Simulation summary

1. α-AlF3, H interstitial (H(i)): DFT (r2SCAN) nearest-neighbour H–F distance, charge state +1 1.13 Å, nearest-neighbour H–Al distance, charge state -1 1.69 Å